a single S atom inserted into amorphous Ta36Si14N50 (in the deepest energy well of each simulation box, averaged over boxes) was studied in r2SCAN (remark: a most stable site has a host atom moved to another place, and a lower one may have been missed; a learned potential made the glass), where its distance from S to the nearest host atom equals 2.33 Å and its coordination number of S equals 5. a single S atom inserted into amorphous TiN (averaged over cells, highest saddle of the easiest percolating path) was studied in r2SCAN (remark: a learned potential made the glass), where its distance from S to the nearest host atom equals 1.94 Å and its coordination number of S equals 5.